Relaxed structures from a DFT study of Er on Bi's site in BiSbTe3 (P2/m)

They can include metastable forms and reference structures, such as a clean host or a free molecule. Learned potentials proposed many of the starting structures, and made any amorphous part.

A periodic cell (Bi9ErSb10Te30), relaxed in r2SCAN+rVV10:
50
Lattice="-7.5259 8.6777 0.0044 5.0161 4.3389 10.3884 2.5098 8.6777 -10.3928" pbc="T T T"
Te -4.981 17.344 -10.354
Sb 1.301 10.859 -8.369
Bi -2.532 13.044 -8.358
Te 0.096 8.668 -6.698
Te 3.767 10.796 -6.678
Te 0.086 13.018 -6.7
Te -3.792 15.25 -6.714
Te -1.206 6.506 -3.762
Te -1.217 10.841 -3.771
Te 2.424 8.675 -3.704
Te -5.114 13.024 -3.692
Te 2.424 13.02 -3.696
Te -1.193 15.17 -3.741
Sb 1.239 6.489 -1.984
Bi -2.499 8.668 -2.045
Sb -6.292 10.848 -2.023
Sb 1.236 10.819 -1.993
Bi -2.487 13.019 -2.04
Bi 4.997 12.984 -2.048
Bi -2.51 17.328 -2.021
Sb 1.26 15.166 -1.95
Te 0.016 4.332 -0.006
Te -3.811 6.551 0.028
Te -0.005 8.678 -0.008
Te -3.776 10.802 0.042
Te 3.749 10.848 -0.014
Te 0.008 13.015 -0.01
Te -3.762 15.176 0.003
Te 3.774 15.188 -0.003
Te 0.001 17.356 -0.002
Er -5.034 8.686 1.872
Sb -1.247 6.518 1.994
Bi 2.494 8.685 2.03
Sb -1.236 10.846 2.005
Sb 6.303 10.861 1.993
Bi 2.504 13.036 2.025
Sb -1.243 15.192 1.996
Bi 2.49 4.326 2.052
Te -2.494 8.678 3.593
Te 5.098 8.662 3.68
Te -2.422 12.999 3.7
Te 1.194 6.511 3.756
Te 1.217 10.848 3.759
Te 1.205 15.192 3.759
Te 3.803 6.513 6.626
Te -3.718 10.823 6.62
Te -0.086 8.676 6.703
Te -0.091 13.025 6.683
Bi 2.522 8.656 8.35
Sb -1.274 10.819 8.371

A periodic cell (Bi9ErSb10Te30, charge +2), relaxed in r2SCAN+rVV10:
50
Lattice="-7.5259 8.6777 0.0044 5.0161 4.3389 10.3884 2.5098 8.6777 -10.3928" pbc="T T T"
Bi -2.414 12.913 -8.481
Sb 1.24 10.744 -8.375
Te -0.071 8.67 -6.682
Te 0.121 12.969 -6.706
Te 3.653 10.068 -6.605
Te -3.834 15.901 -6.577
Te -1.167 6.506 -3.76
Te -1.193 10.873 -3.765
Te -1.2 15.222 -3.789
Te 2.415 12.981 -3.681
Te -5.103 13.091 -3.701
Te 2.336 8.702 -3.479
Bi 5.047 12.939 -2.151
Bi -2.458 8.676 -2.085
Sb -6.283 10.836 -2.051
Bi -2.493 13.053 -2.106
Bi -2.466 17.39 -2.056
Sb 1.207 15.189 -1.958
Sb 1.191 6.454 -1.879
Sb 1.193 10.879 -1.88
Te -3.742 6.465 -0.066
Te 0.002 4.245 0.014
Te -7.49 8.668 -0.023
Te -0.004 8.677 0.033
Te -3.722 10.871 -0.017
Te 3.773 10.895 0.03
Te -0.047 13.108 0.023
Te 0 17.362 0.042
Te 3.732 6.489 0.094
Te 3.741 15.207 0.069
Er -4.842 8.658 1.586
Bi 2.609 4.457 1.933
Sb -1.178 6.47 2.007
Sb -1.24 10.86 2.032
Sb 6.186 10.963 2.029
Bi 2.482 8.742 2.09
Bi 2.37 13 2.053
Sb -1.192 15.265 2.059
Te -2.475 8.654 3.538
Te 5.123 8.739 3.728
Te -2.432 13.001 3.712
Te 1.231 6.493 3.762
Te 1.17 10.847 3.823
Te 1.22 15.252 3.79
Te 3.852 6.476 6.55
Te -3.707 10.804 6.576
Te -0.08 8.662 6.689
Te -0.072 12.998 6.669
Bi 2.574 8.614 8.258
Sb -1.199 10.822 8.368

A periodic cell (Bi19ErSb20Te60), relaxed in r2SCAN+rVV10:
100
Lattice="10.0357 4.3389 -10.3972 -2.5098 13.0166 10.3928 12.5419 4.3389 10.384" pbc="T T T"
Te 7.594 4.341 -6.687
Te 11.258 6.437 -6.706
Te 13.867 6.513 -3.751
Te 9.966 4.338 -3.687
Te 6.334 6.501 -3.746
Te 9.963 8.678 -3.679
Bi 5.041 4.356 -2.037
Sb 8.777 6.505 -1.98
Sb 16.293 6.501 -1.982
Bi 12.55 8.679 -2.023
Sb 8.765 10.834 -1.982
Te 3.732 2.128 0.038
Te 7.523 4.339 0.001
Te 3.758 6.501 0.006
Te 11.286 6.507 0.001
Te 7.521 8.676 0.008
Te 15.049 8.682 0.008
Te 18.813 10.848 -0.006
Te 11.286 10.852 0.005
Te 7.522 13.017 0.009
Te 15.048 13.017 0
Te 11.26 15.225 0.033
Te 7.573 17.358 0.033
Er 10.02 17.352 1.864
Bi 10.018 4.336 2.033
Sb 6.276 6.499 1.997
Sb 13.809 6.514 1.998
Bi 2.494 8.671 2.039
Bi 10.019 8.68 2.033
Bi 17.552 8.679 2.027
Sb 6.279 10.847 2.001
Sb 21.358 10.845 2.018
Sb 13.804 10.853 1.995
Bi 10.01 13.03 2.048
Bi 17.546 13.016 2.03
Sb 6.305 15.187 2.018
Sb 13.797 15.199 2.017
Bi 2.486 4.32 2.053
Te 12.529 17.357 3.611
Te 5.079 4.337 3.701
Te 5.08 8.677 3.694
Te 12.606 8.682 3.692
Te 5.078 13.02 3.695
Te 12.604 13.023 3.701
Te 20.131 13.02 3.688
Te 8.75 15.259 3.688
Te 1.182 6.509 3.762
Te 8.707 6.51 3.755
Te 16.237 6.513 3.753
Te 8.708 10.848 3.759
Te 16.234 10.85 3.753
Te 16.234 15.187 3.754
Te 3.831 6.512 6.649
Te 11.356 6.508 6.637
Te 3.83 10.847 6.642
Te 11.356 10.847 6.639
Te 3.83 15.179 6.642
Te 11.357 15.188 6.635
Te 18.877 15.178 6.642
Te 7.463 4.34 6.718
Te -0.073 8.676 6.715
Te 7.457 8.676 6.714
Te 14.98 8.676 6.701
Te 7.457 13.014 6.709
Te 14.982 13.014 6.703
Te 14.984 17.355 6.709
Bi 10.024 4.338 8.352
Sb 6.269 6.525 8.436
Sb 13.779 6.517 8.374
Bi 2.532 8.659 8.353
Bi 10.045 8.686 8.369
Sb -1.274 10.836 8.393
Sb 6.268 10.857 8.407
Sb 13.779 10.854 8.406
Bi 2.526 13.015 8.352
Bi 10.046 13.023 8.36
Bi 17.563 13.018 8.369
Sb 6.266 15.186 8.406
Sb 13.782 15.19 8.393
Bi 17.564 17.35 8.368
Bi 10.047 17.36 8.358
Te 12.54 8.678 10.394
Te 8.776 10.848 10.393
Te 5.012 13.017 10.397
Te 12.539 13.015 10.392
Te 8.776 15.186 10.393
Te 16.301 15.185 10.392
Te 12.537 17.355 10.393
Te 16.302 19.527 10.389
Sb 11.298 10.848 12.389
Bi 7.508 13.017 12.425
Sb 3.762 15.169 12.406
Sb 11.295 15.185 12.393
Bi 15.038 17.357 12.42
Te 10.096 13.02 14.085
Te 6.197 15.189 14.147
Te 13.725 15.188 14.144
Te 10.096 17.357 14.083
Te 8.848 15.179 17.035
Te 12.473 17.351 17.084

A periodic cell (Bi9ErSb10Te30), relaxed in HSE06:
50
Lattice="-7.5259 8.6777 0.0044 5.0161 4.3389 10.3884 2.5098 8.6777 -10.3928" pbc="T T T"
Te -4.989 17.343 -10.354
Sb 1.305 10.87 -8.373
Bi -2.535 13.046 -8.37
Te 0.104 8.672 -6.734
Te 3.749 10.808 -6.703
Te 0.081 13.022 -6.732
Te -3.801 15.239 -6.746
Te -1.201 6.506 -3.724
Te 2.417 8.674 -3.667
Te -1.209 10.836 -3.731
Te -5.126 13.014 -3.655
Te 2.42 13.022 -3.66
Te -1.192 15.164 -3.693
Sb 1.24 6.485 -1.98
Bi -2.497 8.666 -2.034
Sb -6.291 10.842 -2.017
Sb 1.241 10.814 -1.985
Bi -2.484 13.018 -2.034
Bi 4.988 12.982 -2.039
Bi -2.512 17.325 -2.007
Sb 1.263 15.162 -1.94
Te 0.013 4.333 -0.012
Te -3.807 6.547 0.028
Te -0.003 8.679 -0.012
Te -3.774 10.808 0.039
Te 3.749 10.847 -0.02
Te 0.011 13.017 -0.017
Te -3.761 15.177 -0.002
Te 3.764 15.185 -0.01
Te 0.002 17.352 -0.004
Er -5.033 8.688 1.857
Bi 2.484 4.325 2.037
Sb -1.245 6.526 1.997
Bi 2.496 8.689 2.019
Sb -1.239 10.851 2.006
Sb 6.306 10.866 1.992
Bi 2.504 13.037 2.011
Sb -1.246 15.197 1.993
Te -2.476 8.683 3.566
Te 1.195 6.515 3.715
Te 5.098 8.656 3.651
Te 1.217 10.855 3.721
Te -2.424 12.995 3.665
Te 1.198 15.186 3.718
Te 3.811 6.51 6.659
Te -0.08 8.679 6.743
Te -3.712 10.826 6.662
Te -0.09 13.027 6.712
Bi 2.526 8.647 8.356
Sb -1.269 10.819 8.372

A periodic cell (Bi9ErSb10Te30, charge +2), relaxed in HSE06:
50
Lattice="-7.5259 8.6777 0.0044 5.0161 4.3389 10.3884 2.5098 8.6777 -10.3928" pbc="T T T"
Bi -2.392 12.885 -8.505
Sb 1.231 10.732 -8.381
Te -0.079 8.665 -6.715
Te 0.131 12.959 -6.741
Te 3.615 10.052 -6.594
Te -3.882 15.945 -6.586
Te -1.19 15.227 -3.75
Te -1.157 6.504 -3.737
Te -1.179 10.868 -3.731
Te -5.118 13.075 -3.664
Te 2.413 12.99 -3.631
Te 2.345 8.699 -3.452
Bi -2.455 8.67 -2.076
Bi 5.049 12.933 -2.148
Bi -2.493 13.048 -2.109
Sb -6.286 10.828 -2.039
Sb 1.202 15.193 -1.951
Bi -2.459 17.393 -2.048
Sb 1.192 6.451 -1.88
Sb 1.199 10.868 -1.884
Te -3.748 6.456 -0.072
Te -0.001 4.242 0.007
Te -7.492 8.673 -0.024
Te 0 8.675 0.03
Te -3.717 10.88 -0.023
Te 3.776 10.892 0.03
Te -0.045 13.109 0.013
Te 0.006 17.356 0.045
Te 3.726 6.486 0.091
Te 3.741 15.208 0.07
Er -4.853 8.663 1.58
Bi 2.629 4.482 1.912
Sb -1.173 6.474 2.014
Sb -1.243 10.862 2.041
Sb 6.167 10.974 2.021
Bi 2.363 12.997 2.039
Bi 2.481 8.751 2.078
Sb -1.187 15.276 2.052
Te -2.475 8.654 3.511
Te 1.236 6.509 3.725
Te 5.119 8.746 3.701
Te -2.424 13.007 3.687
Te 1.172 10.851 3.797
Te 1.219 15.24 3.752
Te 3.86 6.471 6.574
Te -3.71 10.801 6.611
Te -0.068 8.675 6.722
Te -0.077 12.992 6.692
Bi 2.586 8.613 8.26
Sb -1.189 10.82 8.369

A periodic cell (Bi9ErSb10Te30), relaxed in DD-RSH-CAM:
50
Lattice="-7.5259 8.6777 0.0044 5.0161 4.3389 10.3884 2.5098 8.6777 -10.3928" pbc="T T T"
Te -4.991 17.341 -10.357
Sb 1.307 10.866 -8.368
Bi -2.532 13.046 -8.358
Te 0.106 8.669 -6.71
Te 3.758 10.805 -6.671
Te 0.083 13.017 -6.707
Te -3.799 15.241 -6.719
Te -1.205 6.507 -3.754
Te -1.214 10.837 -3.762
Te 2.416 8.677 -3.691
Te -5.129 13.018 -3.679
Te 2.415 13.025 -3.685
Te -1.193 15.166 -3.722
Bi 4.988 12.984 -2.053
Sb 1.24 6.488 -1.985
Bi -2.5 8.667 -2.046
Sb -6.293 10.845 -2.022
Sb 1.239 10.819 -1.992
Bi -2.488 13.017 -2.047
Bi -2.512 17.326 -2.02
Sb 1.262 15.164 -1.947
Te 0.014 4.334 -0.011
Te -3.808 6.545 0.026
Te -0.004 8.679 -0.01
Te -3.772 10.81 0.038
Te 3.749 10.848 -0.018
Te 0.01 13.016 -0.015
Te -3.761 15.175 0
Te 3.766 15.187 -0.007
Te 0.002 17.352 -0.003
Er -5.033 8.688 1.874
Sb -1.244 6.523 2.002
Bi 2.497 8.688 2.031
Sb -1.236 10.851 2.009
Sb 6.304 10.861 1.996
Bi 2.506 13.036 2.024
Sb -1.245 15.194 1.998
Bi 2.487 4.324 2.051
Te -2.477 8.683 3.585
Te 1.198 6.514 3.746
Te 5.1 8.655 3.675
Te -2.42 12.994 3.69
Te 1.203 15.186 3.748
Te 1.22 10.854 3.75
Te 3.807 6.51 6.628
Te -3.716 10.826 6.631
Te -0.081 8.678 6.719
Te -0.092 13.031 6.687
Bi 2.524 8.649 8.345
Sb -1.269 10.821 8.366

A periodic cell (Bi9ErSb10Te30, charge +2), relaxed in DD-RSH-CAM:
50
Lattice="-7.5259 8.6777 0.0044 5.0161 4.3389 10.3884 2.5098 8.6777 -10.3928" pbc="T T T"
Bi -2.402 12.902 -8.485
Sb 1.234 10.738 -8.376
Te -0.07 8.664 -6.691
Te 0.127 12.962 -6.717
Te 3.623 10.055 -6.577
Te -3.864 15.926 -6.56
Te -1.161 6.504 -3.761
Te -1.187 10.872 -3.761
Te -1.193 15.228 -3.781
Te 2.407 12.985 -3.657
Te -5.121 13.083 -3.688
Te 2.336 8.704 -3.473
Bi 5.047 12.939 -2.16
Bi -2.458 8.672 -2.091
Bi -2.495 13.054 -2.121
Bi -2.464 17.389 -2.058
Sb -6.287 10.83 -2.049
Sb 1.205 15.195 -1.958
Sb 1.192 6.455 -1.88
Sb 1.194 10.872 -1.883
Te -3.743 6.452 -0.079
Te -0.002 4.243 0.009
Te -0.002 8.675 0.033
Te -3.713 10.883 -0.027
Te 3.775 10.894 0.028
Te -0.046 13.11 0.016
Te 0.004 17.356 0.043
Te 3.728 6.488 0.093
Te 3.741 15.206 0.071
Er -4.847 8.659 1.589
Bi 2.619 4.467 1.929
Sb -1.174 6.472 2.018
Sb -1.237 10.861 2.045
Sb 6.179 10.968 2.029
Bi 2.485 8.747 2.09
Bi 2.371 13.001 2.052
Sb -1.19 15.27 2.059
Te -2.475 8.653 3.532
Te 5.125 8.743 3.726
Te -2.428 13.001 3.711
Te 1.241 6.502 3.754
Te 1.177 10.85 3.826
Te 1.223 15.247 3.782
Te 3.859 6.474 6.541
Te -3.71 10.801 6.584
Te -0.068 8.674 6.699
Te -0.081 12.996 6.667
Bi 2.58 8.607 8.249
Sb -1.196 10.822 8.363
Te -2.478 13.011 10.362
